[ωB97M-V//ωB97X-D3(BJ)] gaseous Mo(SiH2Cl)Cl4: GS spin multiplicity = 2